We ran HSE06 on inverse Heusler Mn₂RuSn and found that its frequency of the lowest Γ-point optical mode (negative values denote imaginary frequencies) is 143.4 cm^-1.